First-principles data

At the scalar-relativistic LDA level, a single gas-phase pair of neutral S and In atoms (lowest electronic state found, classical scattering by the repulsive part of the potential, by centre-of-mass energy) (remark: not checked against measurements) shows a σ_m at 100 eV of 3.94 Å², a σ_m at 300 eV of 2.41 Å² and a σ_m at 1000 eV of 1.28 Å².

At the r²SCAN ΔSCF on r²SCAN+rVV10 geometries level, an F atom (bonded to Nb; accepting an H bond from O; one of 4 alike) of intact adsorbed NbF5 on α-cristobalite SiO2(101) with 4.9 single silanols per nm² (coverage 0.61 per nm²) (remark: not checked against measurements) shows a F 1s core-level shift relative to F bonded to Nb in gas-phase NbF5 (heavy-atom neighbor at 1.87 Å) of -0.96 eV, an initial-state part of the F 1s shift (relative to F bonded to Nb in gaseous NbF5, 1.87 Å from its heavy neighbour) of -0.15 eV and a final-state (screening) part of the F 1s shift (relative to F bonded to Nb in gaseous NbF5, 1.87 Å from its heavy neighbour) of -0.81 eV.

According to PBEsol on HSE06 geometries, a substitutional vanadium atom in diamond cubic silicon (Fd-3m, No. 227) (charge -1, spin 1, about Td symmetry, nucleus: Si with 3 Si at 2.34 Å and 1 V at 2.45 Å, 2.45 Å from the atom with the most spin, mean of 4 alike) has a N↑ − N↓ in the atom's Voronoi cell of -0.004 electrons.

According to detailed balance with unit sticking on rev-vdW-DF2, adsorbed SiF3CH3 on silicon-terminated MoSi2(10-11) (hexagonal polymorph) (remark: this method missed its lab check on binding energies) has a base-10 logarithm of the desorption rate constant in s⁻¹ at 200 °C of 12.7, a base-10 logarithm of the desorption rate constant in s⁻¹ at 300 °C of 13.0 and a base-10 logarithm of the desorption rate constant in s⁻¹ at 400 °C of 13.3.